Computed values

We ran r2SCAN+SOC on a neutral vanadium monovacancy (site 1 of 2) in tetragonal V3Sn (P4/mmm) (32-atom cell, V-rich) (remark: doubtful: it includes the strain energy of another functional's geometry) and found that its defect formation energy is 2.26 eV. When a sheet of InRhF6 (C2/m) (2 layers) is calculated with optB88-vdW, the ionization energy is 7.57 eV. We ran GGA-PBEsol on monoclinic rubidium indium diselenide (C2/m) and found that its mean electron mass is 0.13 m_e. We ran r²SCAN on BaPbVO4 (Cmcm) and found that its mean distance from Pb to its 9 nearest neighbours is 2.728 Å. When orthorhombic NaIn2I3(001) (Immm) (7.2 Å film) is calculated with GGA-PBEsol, the computed smallest direct gap is 1.424 eV. We ran LDA on tetragonal RhNiCu2(100) (I-4m2) (7.3 Å film) (remark: doubtful: it includes the strain energy of another functional's geometry) and found that its surface energy is 2.61 J/m2. We ran HSE on a neutral aluminum antisite on the arsenic site (site 4 of 4) in triclinic Ga3Al2PAs4 (P1) (30-atom cell, from the pure elements) (remark: doubtful: it includes the strain energy of another functional's geometry) and found that its defect formation energy is 3.45 eV. We ran HSE on a neutral Mg vacancy in MgRh2Si (Fm-3m) (32-atom cell, from the pure elements) (remark: doubtful: it includes the strain energy of another functional's geometry) and found that its defect formation energy is 0.96 eV. We ran HISS on a (110) film of La8PtAu2 (about 10 Å thick (on the ordered crystal's own axes)) and found that its work function is 2.78 eV. When monoclinic B4P2AsSb (Cm) is calculated with HSE, the lattice constant a is 11.14 Å, the lattice constant b is 3.358 Å, the lattice constant c is 5.847 Å, the density is 4.653 g/cm³, the mean distance to the nearest neighbour is 2.000 Å and the β of the conventional cell is 99.90 °. When tetragonal LaNi2GeSb (P4/nmm) is calculated with r²SCAN, the density of states within about 0.2 eV of the Fermi level is 0.468 states/eV per atom. We ran HSE on a neutral oxygen monovacancy (site 6 of 6) in triclinic Lu4Zr3O12 (P-1) (38-atom cell) and found that its computed widest gap near the Fermi level is 3.661 eV and its computed gap between filled and empty levels is 2.007 eV. When a substitutional phosphorus impurity at the tellurium site (site 2 of 2) in hexagonal RbTe (P-62m) (1 in 18) is calculated with r2SCAN+rVV10 (remark: doubtful: the moment doesn't fit the electron count, so bands are partly filled on this k-mesh), the net spin moment of the cell is 2 μB and the largest spin moment on one atom is 0.704 μB. When monoclinic CaMn2Bi2(010) (P21/m) (8.1 Å film) is calculated with r²SCAN (remark: not the ground state), the work function is 3.76 eV. When trigonal FeCo5Pd2(11-20) (P3m1) (3.8 Å film) is calculated with r²SCAN, the surface energy is 2.07 J/m2. When monoclinic Cu2GeSSe2 (Cm) is calculated with r²SCAN, the lattice constant a is 6.659 Å, the lattice constant b is 11.58 Å and the lattice constant c is 6.351 Å.